| Crystal | Symmetry | Method | Result |
|---|---|---|---|
| K2BaSnTe4 | I-42m | r²SCAN+rVV10 | Ba quadrupolar coupling magnitude 47.7 MHz; max. NQR freq. (Ba) 23.9 MHz; zz component of the Sn electric-field-gradient tensor in its principal axis system 0.41 ×10²¹ V/m²; Sn quadrupolar asymmetry parameter ηQ 0.00; zz component of the Te electric-field-gradient tensor in its principal axis system 54.6 ×10²¹ V/m²; Te quadrupolar asymmetry parameter ηQ 0.16 |
| Mg2RhPd | P4/mmm | r2SCAN meta-GGA | plasma frequency 5.56 eV; rms band velocity at the Fermi level 8.37 ×10⁵ m/s; ρλ 14.4 ×10⁻¹⁶ Ω m²; ωp,min 5.50 eV; Drude plasma energy (maximum over directions) 5.58 eV; figure of merit ρλ along the optimal transport axis 14.3 ×10⁻¹⁶ Ω m² |
| La2Pt9Al16 | Immm | r2SCAN meta-GGA | average net Bader charge per La atom 1.56 e; average net Bader charge per Pt atom -3.69 e; average net Bader charge per Al atom 1.88 e |
| NiPd6Pt | P4/mmm | r2SCAN meta-GGA | magnetic polarization J 0.35 T; electron spin polarisation at εF -69 % |
| TiV4Fe5 | P4/mmm | r2SCAN meta-GGA | average net Bader charge per Ti atom 1.21 e; average net Bader charge per V atom 0.80 e; average net Bader charge per Fe atom -0.88 e |
| Rb2NaFeOF5 | I4mm | r²SCAN+U | number of electrons in occupied 4p states per Rb atom 6.0; Rb 4p-band center vs. VBM (occupied states) -7.64 eV; number of electrons in occupied 3d states per Fe atom 5.6; Fe 3d-band center vs. VBM (occupied states) -4.62 eV; number of electrons in occupied 2p states per O atom 4.8; O 2p-band center vs. VBM (occupied states) -1.08 eV |
| La3AuAl3Ge2 | P-62m | r2SCAN meta-GGA | unscreened intraband plasma energy 2.67 eV; minimum unscreened ħω_p over polarizations 2.03 eV; energy of the lowest-lying plasmon 13.65 eV; solar energy absorption of an opaque layer 43 %; fraction of daylight transmitted by a 10-nm-thick film 18 %; spectral extent of optical hyperbolicity 0.00 eV |
| Ti6IrSb | Pm-3 | r2SCAN meta-GGA | zz component of the Ti electric-field-gradient tensor in its principal axis system -4.73 ×10²¹ V/m²; Ti quadrupolar asymmetry parameter ηQ 0.10; Ti quadrupolar coupling magnitude 28.3 MHz; max. NQR freq. (Ti) 6.05 MHz; zz component of the Sb electric-field-gradient tensor in its principal axis system 0.18 ×10²¹ V/m²; Sb quadrupolar asymmetry parameter ηQ 0.82 |
| NaUTiO5 | C2/c | r²SCAN+U shifted to the HSE06 gap | direct absorption onset at α = 1 μm⁻¹ 5.22 eV; theoretical E_onset − Eg 1.36 eV; direct absorption onset at α = 10 μm⁻¹ 5.41 eV; linear absorption coefficient (direct transitions, 589 nm) 0.00 per μm; maximum theoretical PV efficiency for a 0.5-micrometer-thick absorber (direct absorption only) 0.0 % |
| Fr2PoSe2 | Cmc2_1 | r²SCAN+rVV10 | zz component of the Po electric-field-gradient tensor in its principal axis system -227 ×10²¹ V/m²; Po quadrupolar asymmetry parameter ηQ 0.10 |
| Hf3Fe2In3 | P-62m | r2SCAN meta-GGA | ρλ figure of merit along the worst transport axis 40.1 ×10⁻¹⁶ Ω m²; spin polarization of the current 50 % |
| Ba3Pt8Sn | R3m | r2SCAN meta-GGA | unscreened intraband plasma energy 3.08 eV; minimum unscreened ħω_p over polarizations 2.63 eV; energy of the lowest-lying plasmon 11.86 eV; solar energy absorption of an opaque layer 47 %; fraction of daylight transmitted by a 10-nm-thick film 21 %; spectral extent of optical hyperbolicity 0.00 eV |